Simulation summary

Crystal; Case; Theory; Remark; ¹¹⁵In NMR quadrupolar coupling parameter C_Q [MHz]
am-InGaZnO₄; "In atom (bonded to 4 O and 1 H; to 4 O without the defect; 2.17 Å from the defect) at interstitial H (charge -1; as H on metal; nearest metals In at 1.8 Å, Zn at 2.0 Å, In at 2.2 Å, In at 2.7 Å and Zn at 2.8 Å)"; HSE06 on r2SCAN geometries; "such values missed their lab check, which had only other elements; a learned potential made the glass; usually not the lowest form at this charge; the sign means little, as η is near 1"; -302